Simulation summary

O₃* → O₂* + O* on Ir(211) with 9.1 × 10¹⁴ O atoms/cm² present beforehand, 1.09 nm² surface supercell
functional: harmonic transition-state theory on RPBE//rev-vdW-DF2
remark: the layer has a lower arrangement that the search missed; the layer rearranges into a higher form than its reference, and a lower one may exist; the search may have missed a lower arrangement of the layer; any barrier to entering the layer is left out; no saddle, as the path falls straight to the products
log10 of the reactive sticking probability at 300 °C, assuming no blocking by the layer: -6.1

the reaction CH3OH* → CH3O* + H* on Mo(110) precovered with 7.1 CO per nm², 1.12 nm² cell
functional: harmonic transition-state theory on optB88-vdW//rev-vdW-DF2
remark: the same calculation in rev-vdW-DF2 missed its lab check on clean surfaces' barriers; the barrier may be too high, as the path starts above the reactants' lowest state; any barrier to entering the layer is left out
log10 of the reactive sticking probability at 300 °C, assuming no blocking by the layer: 0.0

reaction Ru(cymene)(tmm)* → Ru(tmm)* + cymene* on Ru(0001) precovered with 3.8 NH per nm², 1.59 nm² cell, cymene: p-cymene, tmm: trimethylenemethane
functional: harmonic transition-state theory on r2SCAN+rVV10//rev-vdW-DF2
remark: the same calculation in rev-vdW-DF2 missed its lab check on clean surfaces' barriers; the path may rise further; any barrier to entering the layer is left out; only an estimate, as no saddle converged; may be too fast, as any rise to the separated fragments isn't counted
log10 of the reactive sticking probability at 300 °C, assuming no blocking by the layer: -2.1